Calculated properties

orthorhombic intermetallic MoRu3Al2 (space group No. 65) was studied in r2SCAN+rVV10 (remark: doubtful: it includes the strain energy of another functional's geometry), where its energy of formation equals -0.56 eV per atom.